First-principles data

| crystal | space group | case | functional | remark | atomic spin population (Voronoi partitioning) [electrons] |
|---|---|---|---|---|---|
| diamond cubic Si | Fd-3m | interstitial Zr, charge 0, spin 1, about C3v symmetry, nucleus: Si with 4 Si at 2.31 to 2.35 Å, 4.84 Å from the atom with the most spin, mean of 3 alike | PBEsol on HSE06 geometries | the ground state is unsure; not fully relaxed | 0.016 |
| 4H-silicon carbide | - | defect pair of a phosphorus-for-silicon substitution and a silicon-site vacancy, 4H polytype, charge 0, spin 3/2, on the hexagonal site of Si and the quasi-cubic site of Si, about Cs symmetry, nucleus: Si with 4 C at 1.83 to 1.91 Å, 1.83 Å from the atom with the most spin | PBEsol on HSE06 geometries | - | 0.015 |